Simulation summary

r2SCAN+rVV10 shifted to the HSE06 gap gives C₅H₉ClN₆O₂ (#4) a direct absorption onset at α = 1 μm⁻¹ of 3.85 eV, a theoretical absorption threshold measured from the band-gap energy of 0.07 eV, a direct absorption onset at α = 10 μm⁻¹ of 3.86 eV, a direct optical absorption coefficient α at λ = 589 nm of 0.00 per μm and a η_max of an ideal 0.5 μm thick solar cell (direct transitions only) of 0.2 %.